Relaxed structures from a DFT study of Rh(EtCp)(cod) adsorbed on Rh(111) precovered with 5.7 CO per nm²

They can include metastable forms and reference structures, such as a clean host or a free molecule. Learned potentials proposed many of the starting structures, and made any amorphous part.

A slab (C24H21O9Rh101), relaxed in rev-vdW-DF2 with the first 50 atoms held:
155
Lattice="13.4753 0 0 -6.7377 11.67 0 0 0 27.5" pbc="T T F"
Rh 0 1.556 6
Rh 2.695 1.556 6
Rh 5.39 1.556 6
Rh 8.085 1.556 6
Rh 10.78 1.556 6
Rh -1.347 3.89 6
Rh 1.348 3.89 6
Rh 4.043 3.89 6
Rh 6.738 3.89 6
Rh 9.433 3.89 6
Rh -2.695 6.224 6
Rh 0 6.224 6
Rh 2.695 6.224 6
Rh 5.39 6.224 6
Rh 8.085 6.224 6
Rh -4.043 8.558 6
Rh -1.347 8.558 6
Rh 1.348 8.558 6
Rh 4.043 8.558 6
Rh 6.738 8.558 6
Rh -5.39 10.892 6
Rh -2.695 10.892 6
Rh 0 10.892 6
Rh 2.695 10.892 6
Rh 5.39 10.892 6
Rh 1.348 0.778 8.2
Rh 4.043 0.778 8.2
Rh 6.738 0.778 8.2
Rh 9.433 0.778 8.2
Rh 12.128 0.778 8.2
Rh 0 3.112 8.2
Rh 2.695 3.112 8.2
Rh 5.39 3.112 8.2
Rh 8.085 3.112 8.2
Rh 10.78 3.112 8.2
Rh -1.347 5.446 8.2
Rh 1.348 5.446 8.2
Rh 4.043 5.446 8.2
Rh 6.738 5.446 8.2
Rh 9.433 5.446 8.2
Rh -2.695 7.78 8.2
Rh 0 7.78 8.2
Rh 2.695 7.78 8.2
Rh 5.39 7.78 8.2
Rh 8.085 7.78 8.2
Rh -4.043 10.114 8.2
Rh -1.347 10.114 8.2
Rh 1.348 10.114 8.2
Rh 4.043 10.114 8.2
Rh 6.738 10.114 8.2
Rh 5.388 4.667 10.344
Rh 5.384 0.004 10.365
Rh 10.783 0.003 10.364
Rh 13.467 0.002 10.361
Rh -1.348 2.346 10.359
Rh 1.356 2.326 10.369
Rh 4.052 2.325 10.38
Rh 6.733 2.334 10.373
Rh 9.426 2.326 10.366
Rh -2.689 4.666 10.362
Rh -0.01 4.662 10.361
Rh 2.688 4.664 10.366
Rh 8.094 4.666 10.365
Rh -4.041 6.997 10.365
Rh -1.348 7.01 10.362
Rh 1.344 6.996 10.364
Rh 4.043 7.01 10.367
Rh 6.732 7.01 10.364
Rh -2.703 9.347 10.375
Rh 0.005 9.343 10.364
Rh 2.695 9.335 10.361
Rh 5.388 9.337 10.376
Rh 8.085 9.335 10.361
Rh -4.045 11.664 10.365
Rh 1.345 11.663 10.365
Rh -1.353 3.893 12.493
Rh 4.074 3.905 12.511
Rh 6.698 3.909 12.511
Rh 2.672 1.557 12.569
Rh 8.101 1.567 12.561
Rh 2.675 6.185 12.589
Rh 5.386 6.219 12.588
Rh 8.088 6.186 12.588
Rh -1.351 8.539 12.552
Rh -4.059 8.561 12.576
Rh 1.352 8.565 12.571
Rh -5.399 10.877 12.567
Rh -2.693 10.902 12.605
Rh -0.021 10.894 12.557
Rh 2.684 10.878 12.575
Rh 5.383 10.94 12.575
Rh -0.018 1.562 12.675
Rh 5.403 1.575 12.681
Rh 10.783 1.562 12.686
Rh 1.332 3.895 12.683
Rh 9.437 3.898 12.687
Rh -2.703 6.214 12.688
Rh -0.001 6.214 12.693
Rh 4.047 8.549 12.679
Rh 6.721 8.55 12.671
C 1.32 2.338 14.046
C 9.425 2.328 14.05
C -1.348 7.066 14.049
C -5.352 9.356 13.993
C 2.654 9.35 13.996
C 12.121 0.722 14.092
C 1.401 5.475 14.093
C 9.382 5.482 14.091
C 5.389 7.728 14.073
H 4.036 3.434 14.659
C -2.016 10.739 14.715
C -0.582 11.105 14.69
C 6.231 0.902 14.769
C 4.895 1.456 14.919
C 3.982 0.303 14.975
H 7.143 1.432 15.042
H -2.378 9.744 14.984
H 0.229 10.433 14.994
H 6.527 3.775 15.067
H 2.917 0.362 15.191
O 9.28 2.249 15.229
O 1.435 2.26 15.229
O -1.353 7.25 15.224
O -5.227 9.442 15.176
O 2.512 9.427 15.178
O 12.127 0.603 15.268
O 1.51 5.529 15.27
O 9.271 5.542 15.267
O 5.392 7.599 15.25
C 4.582 2.844 15.443
C 5.801 3.641 15.893
H 5.5 4.646 16.22
H 3.838 2.763 16.252
H 6.331 3.143 16.72
Rh -1.47 11.568 16.777
H 0.608 9.974 17.323
H -3.762 10.5 17.545
H 3.181 1.206 17.8
H 7.563 0.608 17.942
H -1.102 8.481 18.031
C -0.166 10.38 17.986
C -2.923 10.856 18.156
C 3.952 0.593 18.285
C 6.705 0.069 18.361
C -0.977 9.335 18.714
H 4.868 2.345 19.056
C -2.364 9.848 19.146
H -3.057 8.998 19.216
C 4.729 1.299 19.372
C 6.108 0.661 19.629
H -0.41 8.95 19.584
H 6.793 1.427 20.023
H -2.324 10.299 20.149
H 4.133 1.341 20.304
H -0.696 11.553 20.404

A slab (C24H21O9Rh101), relaxed in rev-vdW-DF2 with the first 50 atoms held:
155
Lattice="13.4753 0 0 -6.7377 11.67 0 0 0 27.5" pbc="T T F"
Rh 0 1.556 6
Rh 2.695 1.556 6
Rh 5.39 1.556 6
Rh 8.085 1.556 6
Rh 10.78 1.556 6
Rh -1.347 3.89 6
Rh 1.348 3.89 6
Rh 4.043 3.89 6
Rh 6.738 3.89 6
Rh 9.433 3.89 6
Rh -2.695 6.224 6
Rh 0 6.224 6
Rh 2.695 6.224 6
Rh 5.39 6.224 6
Rh 8.085 6.224 6
Rh -4.043 8.558 6
Rh -1.347 8.558 6
Rh 1.348 8.558 6
Rh 4.043 8.558 6
Rh 6.738 8.558 6
Rh -5.39 10.892 6
Rh -2.695 10.892 6
Rh 0 10.892 6
Rh 2.695 10.892 6
Rh 5.39 10.892 6
Rh 1.348 0.778 8.2
Rh 4.043 0.778 8.2
Rh 6.738 0.778 8.2
Rh 9.433 0.778 8.2
Rh 12.128 0.778 8.2
Rh 0 3.112 8.2
Rh 2.695 3.112 8.2
Rh 5.39 3.112 8.2
Rh 8.085 3.112 8.2
Rh 10.78 3.112 8.2
Rh -1.347 5.446 8.2
Rh 1.348 5.446 8.2
Rh 4.043 5.446 8.2
Rh 6.738 5.446 8.2
Rh 9.433 5.446 8.2
Rh -2.695 7.78 8.2
Rh 0 7.78 8.2
Rh 2.695 7.78 8.2
Rh 5.39 7.78 8.2
Rh 8.085 7.78 8.2
Rh -4.043 10.114 8.2
Rh -1.347 10.114 8.2
Rh 1.348 10.114 8.2
Rh 4.043 10.114 8.2
Rh 6.738 10.114 8.2
Rh 5.39 0.016 10.342
Rh -0.004 0.011 10.394
Rh 2.689 0.004 10.36
Rh 8.089 0.002 10.364
Rh 10.781 -0.001 10.364
Rh -1.339 2.33 10.362
Rh 1.346 2.334 10.366
Rh 4.033 2.337 10.358
Rh 6.729 2.333 10.359
Rh 9.435 2.327 10.355
Rh -2.702 4.685 10.383
Rh 0.002 4.682 10.368
Rh 2.696 4.667 10.363
Rh 5.393 4.677 10.379
Rh 8.064 4.659 10.368
Rh -4.04 7 10.36
Rh -1.345 7.003 10.373
Rh 1.343 6.997 10.373
Rh 4.045 7.009 10.367
Rh 6.732 7.003 10.365
Rh -5.391 9.335 10.367
Rh -2.691 9.328 10.356
Rh -0.006 9.335 10.353
Rh 2.695 9.339 10.374
Rh 5.387 9.34 10.365
Rh 5.364 1.574 12.499
Rh -1.366 3.882 12.506
Rh 9.416 3.876 12.518
Rh -4.029 8.546 12.473
Rh 2.702 1.546 12.598
Rh 8.067 1.576 12.596
Rh 10.784 1.586 12.572
Rh 1.341 3.905 12.584
Rh 4.033 3.886 12.608
Rh -0.048 6.222 12.598
Rh 5.413 6.233 12.601
Rh 8.101 6.211 12.566
Rh 4.006 8.54 12.596
Rh -1.353 8.577 12.627
Rh 1.349 8.554 12.556
Rh -2.677 10.898 12.556
Rh -0.031 10.887 12.56
Rh 0.008 1.615 12.696
Rh 6.719 3.863 12.7
Rh -2.716 6.2 12.718
Rh 2.698 6.231 12.653
Rh 6.734 8.574 12.664
Rh -5.391 10.876 12.663
Rh 2.69 10.916 12.701
Rh 5.396 10.88 12.66
C 7.924 0.023 13.982
C 10.847 0.041 14.033
C 2.681 4.663 14.005
C 6.782 6.985 13.989
C 2.686 7.827 14.021
C -3.951 11.651 13.989
C 6.779 10.07 14.116
C 0.142 1.829 14.515
C 6.617 3.654 14.523
H -1.581 3.859 14.696
C -0.516 6.595 14.681
C -0.727 8.068 14.729
C -2.172 8.35 14.684
C -1.859 5.982 14.847
C -2.864 7.047 14.799
H 9.389 4.214 14.87
H 0.058 8.794 14.947
H -2.643 9.301 14.943
H -3.906 6.948 15.11
O 7.81 0.026 15.169
O 10.851 0.203 15.209
O 2.63 4.575 15.192
H 0.354 6.147 15.181
O 6.865 6.868 15.173
O 2.601 7.914 15.206
O -3.838 11.641 15.177
O 6.786 10.086 15.298
C -2.016 4.594 15.42
O 0.217 1.952 15.662
O 6.566 3.53 15.67
C 10.044 4.165 15.765
H 10.029 3.127 16.125
H -1.351 4.507 16.3
H 9.583 4.809 16.53
Rh -1.614 7.536 16.735
H -0.948 10.088 17.006
H 0.784 8.463 17.368
H 9.392 7.044 17.601
C -1.137 9.333 17.78
H -4.128 9.404 17.894
C -0.118 8.37 17.988
C -3.223 7.497 18.111
H -2.36 5.549 18.359
C -2.209 6.615 18.568
C -3.481 8.894 18.626
H -2.418 10.78 18.708
C -2.187 9.71 18.811
H 0.757 6.722 18.992
C 0.054 7.534 19.234
H -4.061 8.854 19.568
C -1.273 6.927 19.727
H -1.776 9.574 19.822
H 0.54 8.131 20.029
H -1.064 6 20.28
H -1.775 7.601 20.437

A slab (C24H21O9Rh101), relaxed in rev-vdW-DF2 with the first 50 atoms held:
155
Lattice="13.4753 0 0 -6.7377 11.67 0 0 0 27.5" pbc="T T F"
Rh 0 1.556 6
Rh 2.695 1.556 6
Rh 5.39 1.556 6
Rh 8.085 1.556 6
Rh 10.78 1.556 6
Rh -1.347 3.89 6
Rh 1.348 3.89 6
Rh 4.043 3.89 6
Rh 6.738 3.89 6
Rh 9.433 3.89 6
Rh -2.695 6.224 6
Rh 0 6.224 6
Rh 2.695 6.224 6
Rh 5.39 6.224 6
Rh 8.085 6.224 6
Rh -4.043 8.558 6
Rh -1.347 8.558 6
Rh 1.348 8.558 6
Rh 4.043 8.558 6
Rh 6.738 8.558 6
Rh -5.39 10.892 6
Rh -2.695 10.892 6
Rh 0 10.892 6
Rh 2.695 10.892 6
Rh 5.39 10.892 6
Rh 1.348 0.778 8.2
Rh 4.043 0.778 8.2
Rh 6.738 0.778 8.2
Rh 9.433 0.778 8.2
Rh 12.128 0.778 8.2
Rh 0 3.112 8.2
Rh 2.695 3.112 8.2
Rh 5.39 3.112 8.2
Rh 8.085 3.112 8.2
Rh 10.78 3.112 8.2
Rh -1.347 5.446 8.2
Rh 1.348 5.446 8.2
Rh 4.043 5.446 8.2
Rh 6.738 5.446 8.2
Rh 9.433 5.446 8.2
Rh -2.695 7.78 8.2
Rh 0 7.78 8.2
Rh 2.695 7.78 8.2
Rh 5.39 7.78 8.2
Rh 8.085 7.78 8.2
Rh -4.043 10.114 8.2
Rh -1.347 10.114 8.2
Rh 1.348 10.114 8.2
Rh 4.043 10.114 8.2
Rh 6.738 10.114 8.2
Rh -2.692 4.673 10.349
Rh -1.349 7.001 10.345
Rh -1.349 11.669 10.343
Rh 13.466 -0.001 10.372
Rh -1.346 2.338 10.373
Rh 1.34 2.333 10.364
Rh 6.741 2.343 10.365
Rh 9.439 2.336 10.36
Rh 4.036 2.356 10.376
Rh -0.004 4.666 10.364
Rh 2.689 4.66 10.39
Rh 5.379 4.669 10.37
Rh 8.079 4.664 10.361
Rh 1.356 7 10.366
Rh 4.045 7.003 10.379
Rh 6.722 7.004 10.363
Rh 9.43 7.001 10.358
Rh -2.693 9.333 10.364
Rh -0.004 9.328 10.358
Rh 2.698 9.342 10.36
Rh 5.393 9.336 10.365
Rh 8.081 9.336 10.365
Rh -4.053 11.664 10.363
Rh 1.358 11.662 10.351
Rh 4.043 11.665 10.368
Rh 5.379 1.522 12.498
Rh 2.668 10.912 12.498
Rh 8.076 1.537 12.588
Rh 2.695 1.553 12.573
Rh -1.379 3.93 12.588
Rh 6.74 3.886 12.563
Rh 9.44 3.887 12.57
Rh -2.704 6.235 12.595
Rh -0.028 6.228 12.58
Rh 2.681 6.249 12.553
Rh 5.434 6.174 12.579
Rh 8.078 6.228 12.565
Rh -1.32 8.552 12.583
Rh 6.701 8.551 12.57
Rh -5.371 10.859 12.579
Rh -2.703 10.903 12.596
Rh -0.007 10.922 12.579
Rh -0.018 1.521 12.664
Rh 10.79 1.545 12.671
Rh 1.331 3.878 12.671
Rh 4.04 3.877 12.671
Rh -4.044 8.562 12.667
Rh 1.35 8.565 12.68
Rh 4.022 8.566 12.673
Rh 5.376 10.888 12.685
C 1.382 2.152 14.027
C 9.442 2.386 13.991
C -0.056 4.761 13.993
C 9.405 6.966 13.999
C -0.038 9.378 14.007
C -4.021 10.131 14.034
C 12.126 0.763 14.131
C 2.673 7.912 14.086
C 5.427 9.292 14.052
H 6.676 1.446 14.7
C 4.145 4.973 14.738
C 5.474 5.623 14.672
C 4.319 3.542 14.926
H 3.202 5.499 14.883
C 6.429 4.538 15.034
H 5.627 6.646 15.048
O 1.487 2.145 15.213
O 9.355 2.478 15.175
H 3.523 2.861 15.218
C 5.725 3.29 15.197
H 7.491 4.69 15.234
O -0.1 4.795 15.181
O 9.351 6.837 15.181
O 5.544 9.188 15.23
O -0.14 9.456 15.187
O -4.032 10.242 15.214
O 12.119 0.77 15.31
O 2.684 7.752 15.264
H 4.432 0.765 15.56
C 6.269 1.955 15.609
H 7.156 2.101 16.243
C 5.243 1.027 16.257
H 5.725 0.086 16.553
Rh 5.081 4.769 16.821
H 4.788 1.487 17.147
H 2.864 6.208 17.244
H 2.776 3.882 17.84
H 7.259 5.932 17.753
H 7.151 3.546 17.993
C 3.611 5.848 17.959
H 4.441 7.794 18.044
C 3.548 4.488 18.329
C 6.396 5.532 18.3
C 6.321 4.12 18.424
C 4.324 6.937 18.726
H 5.477 2.324 19.182
C 5.712 6.508 19.245
H 6.345 7.4 19.352
C 5.525 3.383 19.476
C 4.095 3.934 19.635
H 3.689 7.295 19.559
H 3.432 3.13 19.984
H 5.637 6.059 20.247
H 6.064 3.404 20.443
H 4.062 4.718 20.405

A slab (C24H21O9Rh101), relaxed in rev-vdW-DF2 with the first 50 atoms held:
155
Lattice="13.4753 0 0 -6.7377 11.67 0 0 0 27.5" pbc="T T F"
Rh 0 1.556 6
Rh 2.695 1.556 6
Rh 5.39 1.556 6
Rh 8.085 1.556 6
Rh 10.78 1.556 6
Rh -1.347 3.89 6
Rh 1.348 3.89 6
Rh 4.043 3.89 6
Rh 6.738 3.89 6
Rh 9.433 3.89 6
Rh -2.695 6.224 6
Rh 0 6.224 6
Rh 2.695 6.224 6
Rh 5.39 6.224 6
Rh 8.085 6.224 6
Rh -4.043 8.558 6
Rh -1.347 8.558 6
Rh 1.348 8.558 6
Rh 4.043 8.558 6
Rh 6.738 8.558 6
Rh -5.39 10.892 6
Rh -2.695 10.892 6
Rh 0 10.892 6
Rh 2.695 10.892 6
Rh 5.39 10.892 6
Rh 1.348 0.778 8.2
Rh 4.043 0.778 8.2
Rh 6.738 0.778 8.2
Rh 9.433 0.778 8.2
Rh 12.128 0.778 8.2
Rh 0 3.112 8.2
Rh 2.695 3.112 8.2
Rh 5.39 3.112 8.2
Rh 8.085 3.112 8.2
Rh 10.78 3.112 8.2
Rh -1.347 5.446 8.2
Rh 1.348 5.446 8.2
Rh 4.043 5.446 8.2
Rh 6.738 5.446 8.2
Rh 9.433 5.446 8.2
Rh -2.695 7.78 8.2
Rh 0 7.78 8.2
Rh 2.695 7.78 8.2
Rh 5.39 7.78 8.2
Rh 8.085 7.78 8.2
Rh -4.043 10.114 8.2
Rh -1.347 10.114 8.2
Rh 1.348 10.114 8.2
Rh 4.043 10.114 8.2
Rh 6.738 10.114 8.2
Rh 5.383 4.665 10.341
Rh 8.086 4.661 10.349
Rh 9.431 6.999 10.349
Rh 5.383 0.005 10.368
Rh 10.782 0 10.365
Rh 13.466 0.006 10.363
Rh 1.354 2.331 10.372
Rh 4.05 2.326 10.38
Rh 6.73 2.331 10.37
Rh 9.431 2.324 10.358
Rh -1.346 2.357 10.392
Rh -2.687 4.66 10.358
Rh 0.005 4.659 10.38
Rh 2.687 4.664 10.365
Rh -1.337 7.003 10.362
Rh 1.349 6.998 10.367
Rh 4.037 7.01 10.372
Rh 6.728 7.01 10.364
Rh -5.395 9.342 10.359
Rh 0.006 9.345 10.373
Rh 2.698 9.338 10.361
Rh 5.385 9.337 10.377
Rh -2.707 9.36 10.368
Rh -4.046 11.668 10.367
Rh 1.346 11.658 10.358
Rh 4.091 3.901 12.509
Rh 6.723 3.929 12.503
Rh -2.747 6.232 12.518
Rh 8.096 6.184 12.513
Rh 2.675 1.547 12.57
Rh 8.095 1.561 12.561
Rh 9.413 3.915 12.594
Rh 2.7 6.173 12.601
Rh 5.391 6.225 12.595
Rh -0.011 6.251 12.641
Rh -4.04 8.522 12.577
Rh -1.37 8.537 12.562
Rh 1.34 8.553 12.65
Rh -5.392 10.865 12.569
Rh -2.687 10.898 12.605
Rh -0.016 10.926 12.552
Rh 2.679 10.863 12.566
Rh 5.385 10.937 12.58
Rh -0.011 1.55 12.656
Rh 5.4 1.581 12.679
Rh 10.776 1.553 12.669
Rh 1.354 3.891 12.704
Rh -1.37 3.954 12.677
Rh 6.726 8.547 12.68
Rh 4.043 8.55 12.676
C 1.337 2.266 14.041
C 9.388 2.348 13.984
C -0.081 7.817 14.025
C -5.342 9.355 13.991
C 2.672 9.363 14.038
C 12.094 0.724 14.081
C 5.396 7.726 14.078
C 1.878 5.216 14.153
C -1.39 4.227 14.504
H 4.037 3.436 14.643
C -1.974 10.754 14.717
C -0.547 11.146 14.69
C 6.239 0.944 14.774
C 4.894 1.468 14.936
C 4.004 0.299 14.994
H 7.141 1.493 15.04
H -2.315 9.75 14.983
H 0.277 10.489 14.989
H 6.498 3.806 15.125
H 2.939 0.338 15.214
O 1.426 2.184 15.227
O 9.275 2.397 15.173
O -0.184 7.86 15.212
O -5.204 9.432 15.174
O 2.63 9.508 15.219
O 12.102 0.63 15.259
O 1.892 5.295 15.328
O 5.392 7.6 15.255
C 4.556 2.853 15.448
O -1.398 4.372 15.647
C 5.753 3.661 15.932
H 3.785 2.771 16.23
H 5.43 4.661 16.253
H 6.265 3.165 16.771
Rh -1.41 11.595 16.78
H 0.688 10.019 17.297
H -3.669 10.538 17.66
H 7.659 0.674 17.843
H 3.271 1.252 17.84
C -0.06 10.445 17.977
H -0.98 8.545 18.117
C -2.811 10.915 18.229
C 6.818 0.144 18.307
C 4.061 0.655 18.314
C -0.838 9.421 18.768
H 4.989 2.432 19.01
C -2.212 9.942 19.232
C 4.871 1.393 19.355
H -2.898 9.092 19.356
C 6.265 0.772 19.578
H -0.239 9.068 19.629
H 6.958 1.554 19.921
H -2.138 10.427 20.216
H 4.309 1.453 20.307
H 6.235 0.019 20.378

A slab (C24H21O9Rh101), relaxed in rev-vdW-DF2 with the first 50 atoms held:
155
Lattice="13.4753 0 0 -6.7377 11.67 0 0 0 27.5" pbc="T T F"
Rh 0 1.556 6
Rh 2.695 1.556 6
Rh 5.39 1.556 6
Rh 8.085 1.556 6
Rh 10.78 1.556 6
Rh -1.347 3.89 6
Rh 1.348 3.89 6
Rh 4.043 3.89 6
Rh 6.738 3.89 6
Rh 9.433 3.89 6
Rh -2.695 6.224 6
Rh 0 6.224 6
Rh 2.695 6.224 6
Rh 5.39 6.224 6
Rh 8.085 6.224 6
Rh -4.043 8.558 6
Rh -1.347 8.558 6
Rh 1.348 8.558 6
Rh 4.043 8.558 6
Rh 6.738 8.558 6
Rh -5.39 10.892 6
Rh -2.695 10.892 6
Rh 0 10.892 6
Rh 2.695 10.892 6
Rh 5.39 10.892 6
Rh 1.348 0.778 8.2
Rh 4.043 0.778 8.2
Rh 6.738 0.778 8.2
Rh 9.433 0.778 8.2
Rh 12.128 0.778 8.2
Rh 0 3.112 8.2
Rh 2.695 3.112 8.2
Rh 5.39 3.112 8.2
Rh 8.085 3.112 8.2
Rh 10.78 3.112 8.2
Rh -1.347 5.446 8.2
Rh 1.348 5.446 8.2
Rh 4.043 5.446 8.2
Rh 6.738 5.446 8.2
Rh 9.433 5.446 8.2
Rh -2.695 7.78 8.2
Rh 0 7.78 8.2
Rh 2.695 7.78 8.2
Rh 5.39 7.78 8.2
Rh 8.085 7.78 8.2
Rh -4.043 10.114 8.2
Rh -1.347 10.114 8.2
Rh 1.348 10.114 8.2
Rh 4.043 10.114 8.2
Rh 6.738 10.114 8.2
Rh -0.002 4.669 10.35
Rh 5.392 0.001 10.354
Rh 8.085 0.002 10.353
Rh 10.784 0.004 10.364
Rh 13.474 -0.001 10.37
Rh -1.349 2.336 10.351
Rh 1.344 2.336 10.365
Rh 4.041 2.342 10.353
Rh 6.74 2.341 10.366
Rh 9.434 2.335 10.354
Rh -2.697 4.669 10.36
Rh 2.695 4.67 10.368
Rh 5.385 4.676 10.371
Rh 8.082 4.674 10.351
Rh -1.35 7 10.358
Rh 1.344 6.997 10.361
Rh 4.046 7.009 10.367
Rh 6.74 7.001 10.371
Rh 9.429 7.001 10.356
Rh -2.7 9.331 10.365
Rh -0.004 9.334 10.355
Rh 2.705 9.33 10.355
Rh 5.387 9.331 10.368
Rh 8.078 9.336 10.373
Rh -4.051 11.669 10.35
Rh 4.014 8.576 12.501
Rh 0.02 10.881 12.506
Rh 2.721 1.544 12.581
Rh 5.36 1.546 12.589
Rh 8.087 1.547 12.595
Rh 10.777 1.548 12.587
Rh -0.011 1.579 12.595
Rh -1.343 3.885 12.592
Rh 1.32 3.89 12.592
Rh 4.04 3.913 12.586
Rh 6.754 3.885 12.591
Rh 9.411 3.884 12.572
Rh -2.703 6.233 12.593
Rh -0.001 6.23 12.59
Rh 8.072 6.233 12.589
Rh -4.027 8.548 12.596
Rh -1.343 8.562 12.604
Rh 1.341 8.591 12.594
Rh -5.41 10.885 12.582
Rh -2.699 10.937 12.575
Rh 2.666 10.881 12.595
Rh 2.701 6.226 12.667
Rh 5.375 6.234 12.689
Rh 6.723 8.567 12.685
Rh 5.392 10.886 12.681
C 1.357 2.334 13.95
C 10.76 4.642 13.931
C -2.694 9.366 13.95
C 10.745 0.004 14.007
C 6.748 2.335 13.962
C 1.329 7.032 13.981
C 4.031 5.395 14.084
C 6.767 6.985 14.065
C 6.786 10.148 14.087
O 1.391 2.321 15.142
O 6.727 2.328 15.15
O 10.726 4.604 15.123
O -2.704 9.453 15.138
O 10.631 0.052 15.188
O 6.886 6.92 15.242
O 1.242 7.093 15.17
O 4.006 5.283 15.263
O 6.892 10.214 15.263
H -1.416 6.647 15.853
H -3.779 6.779 16.009
H -0.944 2.854 16.184
H 1.006 4.55 16.357
C -1.806 7.088 16.778
H 11.788 1.492 17.039
C -3.307 7.025 16.971
H -0.008 8.214 16.97
C -1.34 2.527 17.154
H -3.686 8.019 17.246
H 11.271 3.163 17.392
C 0.945 4.788 17.417
H 9.652 4.991 17.498
H 2.042 6.731 17.519
C -0.961 7.978 17.453
H 0.549 1.92 18
C 1.501 5.945 18.037
C 9.752 5.961 18.006
H -1.865 9.835 18.032
C -0.274 2.616 18.248
C 0.333 3.97 18.428
Rh -0.72 5.998 18.358
H 8.749 6.199 18.413
C -1.405 8.952 18.516
H -0.506 9.318 19.036
C -2.735 5.802 19.137
H -0.687 2.28 19.213
H -3.413 8.455 19.224
C 1.219 5.886 19.438
C -2.37 8.334 19.549
C 0.46 4.687 19.666
H -2.771 4.835 19.652
C -2.092 6.861 19.811
H 1.524 6.611 20.187
H -2.278 8.884 20.498
H 0.097 4.334 20.63
H -1.666 6.629 20.793
